First-principles data

a-Si₃N₄ with an areal density of 4.3 per nm² for NH₂ and 4.3 per nm² for NH, HfCl4 adsorbed on a full inhibitor layer of 2,2,6,6-tetramethyl-3,5-heptanedione (enol) (bound by Hthd + NH2* → C11H19O2* + NH3; 1.7 per nm²), less one molecule per cell,, 1.16 nm² periodic slab model
functional: transition-state theory on ωB97M-V//r2SCAN+rVV10
remark: not checked against measurements; one patch of a glass that a learned potential made; the reference layer relaxed to a lower form; the slab has a lower form; with estimated vibrations
molecular desorption activation energy from the local Arrhenius slope at 250 °C: 2.24 eV
log10(k_des/s⁻¹) for molecular desorption at 150 °C: -8.7
log10(k_des/s⁻¹) for molecular desorption at 250 °C: -3.6
log10(k_des/s⁻¹) for molecular desorption at 350 °C: -0.1

a-HfO₂ with an OH site density of 6.7 sites/nm², FC6H4NH2 adsorbed, 1.19 nm² periodic slab model
functional: transition-state theory on optB88-vdW//r2SCAN+rVV10
remark: not checked against measurements; one patch of a glass that a learned potential made
molecular desorption activation energy from the local Arrhenius slope at 250 °C: 1.31 eV
log10(k_des/s⁻¹) for molecular desorption at 150 °C: 2.8
log10(k_des/s⁻¹) for molecular desorption at 250 °C: 5.8
log10(k_des/s⁻¹) for molecular desorption at 350 °C: 7.8
log10(k_des/s⁻¹) for molecular desorption at 450 °C: 9.2